Computed values

Q: What does vdW-DF give for a Ga$_{Al}$ center in AlIn$_{2}$Zr in #139 (1-in-9 replacement)?
A: The mean density of states in a window of roughly ±0.4 eV centred on E$_{F}$ is 0.357 states/eV per atom.

Task: estimate the HSEsol result for a neutral V$_{O}$ center (next to 1 Ir and 1 W) in WIrO$_{5}$ in #38 (28-atom supercell).
Answer: mean density of states in a window of roughly ±0.4 eV centred on E$_{F}$ 0.194 states/eV per atom